DFT results

Task: estimate the r2SCAN result for Li2V3WO8 in C2/c.
Answer: magnetic moment per atom 0.07 μ_B/atom

Q: What does r2SCAN give for orthorhombic Ge3 Ni1 Ru5 Si3 in Imm2 (under uniaxial strain of +0.8% in the [010] direction)?
A: The a-axis length is 4.170 Å, the cell length b is 12.67 Å, the c-axis length is 5.873 Å, the calculated density is 9.273 g/cm³, the mean distance to the closest neighbouring atom is 2.538 Å and the shortest center-to-vertex distance in the Si coordination polyhedron is 2.540 Å.

Q: What does HSE06@PBE give for tetragonal O6 Sn1 Sr2 Zr1 in I4/m (+1.6% [001] uniaxial strain, lateral dimensions fixed)?
A: The computed direct gap E_g,dir is 5.873 eV.

Q: What does GW (G0W0 from PBE) give for cubic Br1 K1 in Pm-3m (at p = 8 GPa) (remark: doubtful: the step to a band edge, which was taken from another method's bands, may not hold here)?
A: The computed energy band gap is 7.48 eV.
In experiments on Br1 K1 (Fm-3m) at ambient pressure, the band gap is 7.6 eV.